MACE-MPA-0 (machine-learned potential) predicts that Lu3LaB (Pm-3m) has a bulk modulus of 41 GPa. GGA-PBE gives Pb4SeSTe2 (P2/m) a bulk modulus of 44 GPa. MACE-MPA-0 (machine-learned potential) gives trigonal GaN6Sc5 (#164) a bulk modulus of 199 GPa. GGA-PBE predicts that NaAgCl2 (R-3m) has a bulk modulus of 31 GPa.